First-principles data

GGA-PBEsol run on tetragonal perovskite strontium hafnate, (100)-oriented surface, film thickness 5.7 Å finished: CBM depth below vacuum = 1.68 eV
r²SCAN+rVV10 run on SnSSe (space group No. 8), 2D slab, 2L (remark: doubtful) finished: CBM depth below vacuum = 5.19 eV
rev-vdW-DF2 run on ordered InAs0.5Sb0.5 (space group No. 31), (100)-oriented surface, film thickness 4.5 Å finished: CBM depth below vacuum = 3.96 eV
LAK run on PbHgS2 (space group R3m), (11-20) surface, 8.2 Å film finished: CBM depth below vacuum = 3.59 eV
HSE06@PBE run on ordered GaP0.5As0.5 (space group No. 156), (11-20)-oriented surface, film thickness 4.0 Å finished: CBM depth below vacuum = 3.49 eV
GGA-PBE run on BiSb3SeTe5 (space group No. 8), (010)-oriented surface, film thickness 6.4 Å finished: CBM depth below vacuum = 4.23 eV
GGA-PBEsol run on ordered Hf0.5Ti0.5O2 (space group No. 13), (001)-oriented surface, film thickness 7.6 Å finished: CBM depth below vacuum = 3.79 eV
LAK run on rock-salt lithium chloride, (110)-oriented surface, film thickness 14.3 Å finished: CBM depth below vacuum = 1.33 eV